compound, space group, case, theory, remark, result
tetragonal Ga3Ni2Co2Hf, P-4m2, -, MACE-MPA-0 (machine-learned potential), -, E_f -0.39 eV/atom
In3AlP3As, P3m1, -1.5% biaxial strain in the (0001) plane, PBEsol, -, hole effective mass mh* harmonically averaged over directions 0.158 mₑ; strain energy per atom 5.094 meV per atom; mean in-plane stress σ∥ (positive = tensile) -2.221 GPa
hexagonal MnHfC, P-62m, "(0001) biaxial strain, ε = -1.6%", OFR2, -, electronic DOS in a window of about ±0.2 eV centered on the Fermi energy 0.528 states/eV per atom
monoclinic CrLi2Br4, C2/m, -, HSE06, -, calculated density 3.791 g cm⁻³; nearest-neighbor distance averaged over all atoms 2.593 Å; unit-cell parameter a 7.950 Å; lattice parameter b 10.72 Å; unit cell dimension c 3.970 Å; β angle of the conventional unit cell 93.76 degrees
rhombohedral Bi2Li4Ba, R-3m, -, SCAN+rVV10, -, hole effective mass mh* harmonically averaged over directions 0.231 mₑ
B7P2AsSb4, R3m, -, PET-MAD-S 1.6 (machine-learned potential), -, C44 90.31 GPa; isotropic Poisson ratio (VRH) 0.186; empirical Vickers hardness estimate 15.01 GPa; longitudinal wave velocity of the polycrystalline aggregate 6.950 km s⁻¹; shear sound speed (polycrystalline) 4.318 km s⁻¹; elastic Debye temperature θD 567.6 K
orthorhombic AgS2TaO7, Cmcm, "(100) biaxial strain, ε = -1.6%", SCAN+rVV10, -, calculated electronic band gap 2.44 eV
tetragonal Co7Mn, I4/mmm, -, PBEsol, -, cell volume per atom 10.8 Å³ per atom
rhombohedral Cd6BeTe7, R3, -, r²SCAN, -, E_f -0.54 eV/atom
Ga5InP4Sb2, Pmm2, -, r2SCAN+D3(BJ), doubtful: it includes the strain energy of another functional's geometry, E_f -0.35 eV/atom
orthorhombic Ni5Co7, Pmm2, uniaxial strain ε = +2% along [001], HISS, doubtful, strain energy per atom -29.53 meV per atom; uniaxial stress σ (positive in tension) 2.939 GPa
monoclinic Au8Fe2Nb, C2/m, -, PBEsol, -, mean distance between the gold site and the 12 closest atoms 2.847 Å